r2SCAN-D4//ωB97X-D3(BJ) run on product complex of the gas-phase protolysis Cu(Me-amd) + HCOOH → Cu(HCOO) + HMe-amd, singlet; HMe-amd: N,N'-dimethylacetamidine, Me-amd: N,N'-dimethylacetamidinate (remark: not checked against measurements) finished: 298 K enthalpy referenced to the isolated reactants = -259.7 kJ mol⁻¹